| Formula | Symmetry | System | Method | Remark | Result | experimental value |
|---|---|---|---|---|---|---|
| HfZr2N3 | C2/m | - | GGA-PBE | - | density of states within about 0.4 eV of the Fermi level 0.308 states/eV per atom; energy relative to the P21/m order 0.458 meV/atom | - |
| Sr<sub>3</sub>Nb<sub>2</sub>S<sub>7</sub> | No. 12 | at 0.5 GPa | GGA-PBE | - | density of states within about 0.4 eV of the Fermi level 0.268 states/eV per atom | - |
| ScMn<sub>2</sub>AlAs | No. 107 | no spin | LDA | - | density of states within about 0.4 eV of the Fermi level 1.413 states/eV per atom; energy relative to the ferromagnetic start 194.1 meV per Mn atom | - |
| eta-Fe<sub>5</sub>Si<sub>3</sub> | - | - | r²SCAN | - | density of states within about 0.4 eV of the Fermi level 0.638 states/eV per atom; spin polarisation near the Fermi level -55.67 %; largest spin moment on one atom 2.159 μB | ordered moment 1.55 μB (D8_8 (Mn5Si3 type), for Fe, 0 K, 6g site) |
| Au<sub>3</sub>Cu<sub>5</sub>Sn<sub>8</sub> | No. 6 | +3% uniaxial strain along [001] | WC | - | density of states within about 0.4 eV of the Fermi level 0.330 states/eV per atom | - |
| WGe<sub>2</sub>SiO<sub>8</sub> | No. 71 | +2.4% biaxial strain in the (001) plane | GGA-PBE | - | density of states within about 0.4 eV of the Fermi level 0.229 states/eV per atom; energy relative to the unstrained cell 16.24 meV/atom; mean in-plane stress, positive in tension 10.59 GPa | - |
| RuCoNi2Si8 | P2/m | -1.5% biaxial strain in the (001) plane | GGA-PBE | - | density of states within about 0.4 eV of the Fermi level 0.280 states/eV per atom; energy relative to the unstrained cell 4.918 meV/atom; mean in-plane stress, positive in tension -3.744 GPa | - |
| LuFe6Ge3Si3 | P-6m2 | no spin | AM05 | doubtful | density of states within about 0.4 eV of the Fermi level 1.260 states/eV per atom | - |
| RuIr3O8 | R-3 | - | GGA-PBE | doubtful | density of states within about 0.4 eV of the Fermi level 0.606 states/eV per atom | - |
| H<sub>2</sub>MnFeO<sub>4</sub> | No. 26 | -0.5% uniaxial strain along [010] | r²SCAN | - | density of states within about 0.4 eV of the Fermi level 0.228 states/eV per atom; spin polarisation near the Fermi level -100 %; largest spin moment on one atom 3.991 μB; energy relative to the unstrained cell 0.142 meV/atom; uniaxial stress, positive in tension -0.745 GPa | - |
| Hf<sub>2</sub>Ta<sub>3</sub>NbC<sub>6</sub> | No. 6 | -2% biaxial strain in the (001) plane | r²SCAN | - | density of states within about 0.4 eV of the Fermi level 0.268 states/eV per atom; energy relative to the unstrained cell 18.99 meV/atom; mean in-plane stress, positive in tension -13.39 GPa | - |
| NbSi2C3 | P3m1 | on the lattice of TiSi2C3 | LDA | doubtful: the average over energy may be far from the value at the Fermi level itself, and can even change the other way | density of states within about 0.4 eV of the Fermi level 0.278 states/eV per atom | - |